DFT-r2SCAN gives As-site Si near the Al$_2$O$_3$/In$_{0.5}$Ga$_{0.5}$As(001) interface with arsenic-terminated In$_{0.5}$Ga$_{0.5}$As (top interface Al$_2$O$_3$/In$_{0.5}$Ga$_{0.5}$As(001) with As termination, no. 1, 3.8 Å on the In$_{0.5}$Ga$_{0.5}$As side) (remark: one site in one model; shallow levels aren't counted) a stable charge across the gap of In0.5Ga0.5As of -1 e.
DFT-r2SCAN gives an As vacancy near the interface of pseudomorphic In0.5Al0.5As on In0.5Ga0.5As(001) (2.2 Å into the In0.5Al0.5As from interface 1, at a site bonded to 2 Al + 2 In) (remark: one site in one model; shallow levels aren't counted) a stable charge across the gap of In0.5Ga0.5As of 1 e.